r2SCAN predicts that orthorhombic Ti2W2CoAl7 in Imm2 has a volume of 14.7 Å³/atom.

PBEsol predicts that AgCu2GaTe4 in I-42m (+1% biaxial strain in the (001) plane) has a volume of 26.9 Å³/atom.

HSE06 predicts that orthorhombic Sc3SiS2 in Immm (biaxially strained by +1% in the (001) plane) has a volume of 18.8 Å³/atom.

r2SCAN gives RbPbBi in P63mc a volume of 42.8 Å³/atom.

MACE-MPA-0 (machine-learned potential) predicts that rhombohedral CaRuPb2O6 in R-3 (57% unlike-species pairs, R-3 ordering) has a volume of 14.3 Å³/atom.

r2SCAN predicts that Hf2TiO5 in Cmc21 (at 4 GPa) has a volume of 13.3 Å³/atom.

SevenNet-0 (machine-learned potential) predicts that hexagonal Zr6CrAs2 in P-62m has a volume of 20.3 Å³/atom.

LDA gives HgPbTe2 in P-4m2 a volume of 38.4 Å³/atom.

PET-MAD-S 1.6 (machine-learned potential) gives trigonal In3LaAs2 in P-3m1 a volume of 24.7 Å³/atom.

PBEsol gives rhombohedral AgScSeTe in R3m a volume of 24.3 Å³/atom.

SevenNet-0 (machine-learned potential) predicts that hexagonal Mn3Ge in P6_3/mmc (+0.8% axial strain in the [1-100] direction) has a volume of 12.1 Å³/atom.

PBEsol gives trigonal Ba5V5O14 in P-3m1 (P = 8 GPa) (remark: doubtful) a volume of 13.1 Å³/atom.